First-principles data

We ran PBE on the LaRu2(0001) surface (#194) and found that its work function φ is 2.41 eV. We ran r2SCAN on the KThPt2(001) surface (#59) and found that its work function φ is 1.49 eV. We ran r²SCAN+rVV10 on the marcasite-type OsSb2(110) surface and found that its work function φ is 4.28 eV. We ran PBE on the Ti2Rh(110) surface (#139) and found that its work function φ is 4.15 eV.